First-principles data

1. 3R-MoS2, Cu in an interstitial position: DD-RSH-CAM nearest-neighbor Cu-S distance (charge state +1) 2.13 Å, nearest-neighbor Cu-S distance (charge state 0) 2.14 Å
2. Cu on Zr's site in free-standing monolayer 1T-ZrS2: HSE06 (remark: r2SCAN+rVV10 and HSE06 give different structures; such sites, shapes and spins missed their lab check) Cu–S bond length to the nearest neighbor (q = -2) 2.43 Å, Bader charge on Cu (q = -2) 0.81 e
3. Ge4 S1 Se3 (P-1), Cu-on-Ge substitution, ordered alloy, host site 2i (neighbors: 1 × S, 2 × Se, ⟨d⟩ = 2.53 Å): HSE06 nearest-neighbor Cu-S distance (charge state 0) 2.22 Å, Cu dopant offset from the lattice site at q = 0 0.85 Å, nearest-neighbor Cu-S distance (charge state -1) 2.24 Å, Cu dopant offset from the lattice site at q = -1 0.94 Å